DFT results

Q: What does r²SCAN give for Th diffusion along the coincidence interface of Ir(111) with TiN(001) (coincidence-site match of 16:11 surface cells, θ = 4.3°, TiN strain 3.6%, 0.3%) (remark: this method missed its lab check; an idealized interface)?
A: The Th_Ir–V_Ir pair migration barrier along [-101] is 3.13 eV and the Th_Ir–V_Ir pair migration barrier along [1-21] is 3.13 eV.

Task: estimate the RPBE result for Th interfacial diffusion along the coincidence boundary between Ir(111) and 3C-SiC(111) terminated by Si (coincidence-site match of 4:3 surface cells, θ = 30°, SiC strain 1.9%, 1.9%) (remark: the same calculation in r2SCAN missed its lab check; an idealized interface).
Answer: Th_Ir–V_Ir pair migration barrier along [-101] 3.15 eV and Th_Ir–V_Ir pair migration barrier along [1-21] 3.15 eV